According to r2SCAN, ThSiC2 [P21/c, no. 14] (non-spin-polarized) has a density of 7.14 g/cm³ and an atomisation energy per atom of 6.60 eV per atom.
At the r2SCAN level, Ga2IrCo3Ta2 [P-4m2, no. 115] shows a density of 13.23 g/cm³, an energy relative to competing phases of 8 meV/atom, an atomisation energy per atom of 5.80 eV per atom and a density of states at the Fermi level of 0.18 per eV per atom.
At the r2SCAN+rVV10 level, Mo7MnCa2Sr5NaO32 [P2, no. 3] shows a density of 4.47 g/cm³, an energy relative to competing phases of 22 meV/atom and an atomisation energy per atom of 5.80 eV per atom.
At the r2SCAN+rVV10 level, GeS [P21/m, no. 11] shows a density of 4.17 g/cm³ and an atomisation energy per atom of 3.83 eV per atom. Measurements on GeS (Pnma) find a cohesive energy of 715 kJ/mol (heats of formation). Measurements on GeS (amorphous) find a density of 3.31 g/cm³ (freshly precipitated powder).
At the r2SCANh level, NbTa15CuAg15O48 [P1, no. 1] shows a density of 9.08 g/cm³.
According to r2SCAN, Nb2Si2AsP [Pmma, no. 51] has a density of 6.13 g/cm³, an energy relative to competing phases of 18 meV/atom, an atomisation energy per atom of 5.41 eV per atom and a density of states at the Fermi level of 0.20 per eV per atom.
According to r2SCAN, Y3InAs2Te2 [R3m] has a density of 5.57 g/cm³, an energy relative to competing phases of 113 meV/atom, an atomisation energy per atom of 4.52 eV per atom and a density of states at the Fermi level of 0.08 per eV per atom.
According to r2SCAN, Hf2KBTe2 [P-3m1, no. 164] has a density of 7.76 g/cm³, an energy relative to competing phases of 145 meV/atom, an atomisation energy per atom of 4.93 eV per atom and a density of states at the Fermi level of 0.20 per eV per atom.
According to r2SCAN, Pd3Na [P63/mmc, no. 194] has a density of 9.05 g/cm³, an energy relative to competing phases of 131 meV/atom, an atomisation energy per atom of 3.34 eV per atom and a density of states at the Fermi level of 0.98 per eV per atom.
According to r2SCAN, BaCa3O8 [P2/c, no. 13] has a density of 3.91 g/cm³, an energy relative to competing phases of 32 meV/atom and an atomisation energy per atom of 4.70 eV per atom.
At the r2SCAN+rVV10 level, MoZn2Mg12CuTe16 [I-42m, no. 121] shows a density of 4.24 g/cm³, an energy relative to competing phases of 108 meV/atom and an atomisation energy per atom of 3.11 eV per atom.
At the r2SCAN level, Al2Ti4C3 [P-3m1, no. 164] shows a density of 4.09 g/cm³, an energy relative to competing phases of 53 meV/atom, an atomisation energy per atom of 6.19 eV per atom and a density of states at the Fermi level of 0.37 per eV per atom.
At the r2SCAN level, Ga2PtRu [Fm-3m, no. 225] shows a density of 12.93 g/cm³, an atomisation energy per atom of 4.89 eV per atom and a density of states at the Fermi level of 0.35 per eV per atom.
At the r2SCAN level, LuRhO3 [R3c] shows a density of 9.16 g/cm³ and an atomisation energy per atom of 6.00 eV per atom.
At the r2SCAN+rVV10 level, 4H-InAs shows a density of 5.60 g/cm³, an energy relative to competing phases of -270 meV/atom and an atomisation energy per atom of 3.21 eV per atom. In the lab, InAs (F-43m) shows a density of 5.68 g/cm³ (300 K). In the lab, InAs (zincblende, F-43m) shows a cohesive energy of 600 kJ/mol (298 K, atomization enthalpy from thermochemical data).
According to r2SCAN, RhTaTe2 [P2/c, no. 13] has a density of 8.76 g/cm³, an atomisation energy per atom of 4.92 eV per atom and a density of states at the Fermi level of 0.254 per eV per atom.